| Crystal | System | Theory | Remark | Result |
|---|---|---|---|---|
| B substituting for one Co atom at a depth of 0.2 Å in Al/Co-terminated CoAl(110) | - | BEEF-vdW on rescaled rev-vdW-DF2 geometries | the same calculation in rev-vdW-DF2 missed its lab check on pure metals | B_Co defect formation energy with chemical potentials from gas-phase BH3 minus 3/2 H2 for B and the ferromagnetic elemental solid for Co 0.74 eV |
| gas-phase reaction [Mo(OiPr)4]2 → 2 Mo(OiPr)4 | - | ωB97M(2)//PBE0-D3(BJ) | not checked against measurements; a ground state's spin is unsure | reaction enthalpy for dissociation at 298 K 205.0 kJ mol⁻¹ |
| anatase (titania) | N-N pair (N(O)–N(O)), charge +2 | r²SCAN | such values missed their lab check, which had only other elements | initial-state chemical shift of the Ti 2p binding energy with respect to the defect-free host, averaged over 2 atoms located 2.0 Å from the center of the defect -0.60 eV; initial-state chemical shift of the Ti 2p binding energy with respect to the defect-free host, averaged over 2 atoms located 3.3 Å from the center of the defect -0.03 eV |
| bare (111)-oriented iridium surface | surface Ir atom (bonded to 9 Ir, and to C of the adsorbate; 0.1 Å above the adsorbate-free surface's top heavy atom) beside the adsorbed product of the step RuCp2 → Ru(C5H5)* + C5H5*, coverage 0.98 per nm² | r2SCAN+rVV10 | the product may have lower forms | minimum bond distance r_min(Ir–Ir) 2.68 Å; longest Ir–Ir bond length 2.77 Å; distance from surface Ir to the bonded C atom of the adsorbate 2.11 Å |
| tetragonal (P42/nmc) ZrO2 with Al on 6.25% of the cation sites, Si on 3.12% of the cation sites and compensating vacancies on 1.56% of the O sites | stress-free, one quasi-random Zr29Al2SiO63 cell | GGA-PBEsol | not checked against measurements; the cell is held, and may deform if free | average ion-clamped dielectric constant ε∞ 5.35 |
| a 2-atom Ru cluster on Si(100)-(2×1), with one H on each dimer atom | lowest form found, including any reaction with the surface | GGA-PBEsol | the same calculation in r2SCAN+rVV10 missed its lab check; an atom lies within the surface; it reacts with the surface, and a lower structure may well be missing | energy gain per atom on clustering of isolated adatoms (positive if clustering is favourable) 0.58 eV; per-atom energy with the bulk metal as zero 1.53 eV; Eb = (E_slab + n E_atom − E_cluster/slab)/n 6.23 eV |
| amorphous SiO2 (4.1 OH/nm²) | etch step (*O)3SiF + HCl(g) → (*O)2SiClF + *OH (HCl breaking the Si-O back bond), at a site where one Si atom starts bonded to F at 1.59, O at 1.60, O at 1.63, O at 1.63 Å, 1.45 nm² cell | r2SCAN+rVV10 | not checked against measurements; one patch of a glass that a learned potential made; one site of one small amorphous model; the reference surface relaxed to a lower form; the surface is metastable, as it has a lower form | adsorption energy of the unreacted molecule (negative = exothermic) -0.44 eV; energy of the product relative to the separated reactants -0.56 eV; E_rxn at the lowest-energy site found, separated reactants → product -1.10 eV |
| amorphous 2:1:3 indium-gallium-zinc oxide | In atom (with a share of the trapped electrons; neighbours O at 2.12, 2.23, 2.29 and 2.51 Å; H at 2.33 Å; nearest metal In at 2.98 Å; 2.1 Å from the defect) at an O vacancy holding one H (charge -1; as H on metal; the missing O was bonded to 2 In and 1 Zn; nearest metals Zn at 1.8 Å, In at 2.1 Å, In at 2.3 Å, In at 3.3 Å and In at 3.4 Å) | LAK on r2SCAN geometries | such values missed their lab check, which had only other elements; a learned potential made the glass; metals trap two of the electrons, and in HSE06 such forms are almost never as stable as charge +1; includes a lasting rearrangement of the glass; the sign means little, as η is near 1 | C_Q(¹¹⁵In) -241 MHz; η (EFG) 0.97 |